DFT results

Task: estimate the DFT-r2SCAN result for Ca5Pt4 in C2/m.
Answer: elastic constant (C46) 2.5 GPa

Q: What does DFT-r2SCAN give for Ba4Os6O18Cl in No. 197?
A: The elastic constant (C11) is 226 GPa, the elastic constant (C12) is 79.6 GPa and the elastic constant (C44) is 50.5 GPa.

Q: What does r2SCAN+U give for Ca2NiTe4O10Cl2 in No. 2?
A: The elastic constant (C11) is 110 GPa, the elastic constant (C12) is 35.8 GPa, the elastic constant (C13) is 39.5 GPa, the elastic constant (C22) is 87.3 GPa, the elastic constant (C23) is 30.4 GPa and the elastic constant (C33) is 62.7 GPa.

Q: What does DFT-r2SCAN give for Ti3MoZn2 intermetallic in No. 65?
A: The elastic constant (C44) is 64.8 GPa, the elastic constant (C55) is 61.8 GPa and the elastic constant (C66) is 33.7 GPa.

Task: estimate the r2SCAN+U result for Fe2P5O15 in Pc.
Answer: elastic constant (C46) 15.5 GPa

Q: What does DFT-r2SCAN give for ZrNbNiSi2 (zirconium niobium nickel silicide) in No. 12?
A: The elastic constant (C46) is 8.8 GPa.

Q: What does DFT-r2SCAN give for SrPd2Zn2 intermetallic in No. 139?
A: The elastic constant (C11) is 118 GPa, the elastic constant (C12) is 45.2 GPa, the elastic constant (C13) is 65.0 GPa, the elastic constant (C33) is 140 GPa, the elastic constant (C44) is 28.8 GPa and the elastic constant (C66) is 26.5 GPa.

Q: What does DFT-r2SCAN give for AuSbF6 in No. 2?
A: The elastic constant (C24) is 0.0 GPa, the elastic constant (C25) is -0.9 GPa, the elastic constant (C26) is -1.3 GPa, the elastic constant (C34) is 6.7 GPa, the elastic constant (C35) is -9.6 GPa and the elastic constant (C36) is -8.9 GPa.

Task: estimate the DFT-r2SCAN result for Sc2Pd3Au2 intermetallic in No. 12.
Answer: elastic constant (C46) 0.2 GPa

Task: estimate the DFT-r2SCAN result for ZnSnO2 in C2/m.
Answer: elastic constant (C44) 29.6 GPa, elastic constant (C55) 27.1 GPa, elastic constant (C66) 4.4 GPa, elastic constant (C15) 3.8 GPa, elastic constant (C25) 5.4 GPa and elastic constant (C35) 26.3 GPa

Q: What does DFT-r2SCAN give for AlGe in P-1?
A: The elastic constant (C45) is 7.8 GPa, the elastic constant (C46) is -1.4 GPa and the elastic constant (C56) is 6.9 GPa.

Q: What does DFT-r2SCAN give for NbMnGaC (niobium manganese gallium carbide) in No. 164?
A: The elastic constant (C11) is 305 GPa, the elastic constant (C12) is 89.9 GPa, the elastic constant (C13) is 104 GPa, the elastic constant (C33) is 274 GPa, the elastic constant (C44) is 117 GPa and the elastic constant (C14) is -16.7 GPa.

Task: estimate the DFT-r2SCAN result for YScCo2Ga intermetallic in No. 44.
Answer: elastic constant (C11) 161 GPa, elastic constant (C12) 88.3 GPa, elastic constant (C13) 77.1 GPa, elastic constant (C22) 172 GPa, elastic constant (C23) 61.3 GPa and elastic constant (C33) 113 GPa

Task: estimate the DFT-r2SCAN result for CsNa2Cl3·2H2O in C2/c.
Answer: elastic constant (C46) -1.2 GPa

Q: What does DFT-r2SCAN give for BaAg(CO3)2 in No. 15?
A: The elastic constant (C46) is 3.4 GPa.

Task: estimate the DFT-r2SCAN result for MgAgAl intermetallic in No. 74.
Answer: elastic constant (C44) 53.9 GPa, elastic constant (C55) 61.6 GPa and elastic constant (C66) 31.0 GPa

Q: What does r2SCAN+rVV10 give for ZrSe2S in P21/m?
A: The elastic constant (C44) is 19.2 GPa, the elastic constant (C55) is 9.5 GPa, the elastic constant (C66) is 19.6 GPa, the elastic constant (C15) is -0.4 GPa, the elastic constant (C25) is 0.1 GPa and the elastic constant (C35) is 0.8 GPa.

Task: estimate the DFT-r2SCAN result for MgZrCu2 intermetallic in No. 194.
Answer: elastic constant (C11) 178 GPa, elastic constant (C12) 64.8 GPa, elastic constant (C13) 65.8 GPa, elastic constant (C33) 222 GPa and elastic constant (C44) 48.0 GPa

Q: What does DFT-r2SCAN give for LiTaO3 (lithium tantalate) in No. 62?
A: The elastic constant (C44) is 70.1 GPa, the elastic constant (C55) is 148 GPa and the elastic constant (C66) is 41.7 GPa.

Q: What does DFT-r2SCAN give for Zn2RhF8 in C2/m?
A: The elastic constant (C44) is 22.0 GPa, the elastic constant (C55) is 17.2 GPa, the elastic constant (C66) is 18.8 GPa, the elastic constant (C15) is 10.2 GPa, the elastic constant (C25) is -1.5 GPa and the elastic constant (C35) is -1.4 GPa.

Q: What does DFT-r2SCAN give for CuAu2Zn4 intermetallic in No. 166?
A: The elastic constant (C11) is 151 GPa, the elastic constant (C12) is 116 GPa, the elastic constant (C13) is 88.7 GPa, the elastic constant (C33) is 148 GPa, the elastic constant (C44) is 15.5 GPa and the elastic constant (C14) is -11.2 GPa.

Q: What does DFT-r2SCAN give for Zr4Cu2S (zirconium copper sulfide) in No. 12?
A: The elastic constant (C44) is 49.7 GPa, the elastic constant (C55) is 62.6 GPa, the elastic constant (C66) is 75.3 GPa, the elastic constant (C15) is 4.7 GPa, the elastic constant (C25) is 11.6 GPa and the elastic constant (C35) is -3.9 GPa.

Task: estimate the DFT-r2SCAN result for LaAgAu2Ga2 intermetallic in No. 164.
Answer: elastic constant (C11) 165 GPa, elastic constant (C12) 91.8 GPa, elastic constant (C13) 63.8 GPa, elastic constant (C33) 118 GPa, elastic constant (C44) 28.9 GPa and elastic constant (C14) 8.9 GPa

Task: estimate the DFT-r2SCAN result for Cd4GeS6 (cadmium thiogermanate) in No. 9.
Answer: elastic constant (C11) 66.0 GPa, elastic constant (C12) 30.5 GPa, elastic constant (C13) 24.6 GPa, elastic constant (C22) 62.5 GPa, elastic constant (C23) 27.0 GPa and elastic constant (C33) 69.2 GPa

Task: estimate the r2SCAN+U result for CaCrO3 in Pnma.
Answer: elastic constant (C11) 305 GPa, elastic constant (C12) 115 GPa, elastic constant (C13) 139 GPa, elastic constant (C22) 358 GPa, elastic constant (C23) 132 GPa and elastic constant (C33) 317 GPa

Task: estimate the r2SCAN+rVV10 result for CuSbTe2 (copper antimony ditelluride) in No. 62.
Answer: elastic constant (C44) 23.4 GPa, elastic constant (C55) 20.0 GPa and elastic constant (C66) 20.5 GPa

Q: What does r2SCAN+U give for Mn2CrTi3(PO4)6 in No. 146?
A: The elastic constant (C15) is 0.8 GPa.

Task: estimate the DFT-r2SCAN result for TaPd intermetallic in No. 129.
Answer: elastic constant (C11) 280 GPa, elastic constant (C12) 222 GPa, elastic constant (C13) 174 GPa, elastic constant (C33) 294 GPa, elastic constant (C44) 119 GPa and elastic constant (C66) 117 GPa

Task: estimate the r2SCAN+rVV10 result for Re2O4Cl5 in No. 1.
Answer: elastic constant (C24) -3.1 GPa, elastic constant (C25) -1.8 GPa, elastic constant (C26) -0.1 GPa, elastic constant (C34) 0.1 GPa, elastic constant (C35) -1.2 GPa and elastic constant (C36) -1.2 GPa

Q: What does DFT-r2SCAN give for RhZn5 intermetallic in No. 71?
A: The elastic constant (C11) is 212 GPa, the elastic constant (C12) is 72.6 GPa, the elastic constant (C13) is 116 GPa, the elastic constant (C22) is 282 GPa, the elastic constant (C23) is 52.1 GPa and the elastic constant (C33) is 241 GPa.

Task: estimate the r2SCAN+rVV10 result for PdSbSe4 in No. 12.
Answer: elastic constant (C46) -0.3 GPa

Task: estimate the r2SCAN+rVV10 result for Ag2ZnSiTe4 in No. 82.
Answer: elastic constant (C16) 0.0 GPa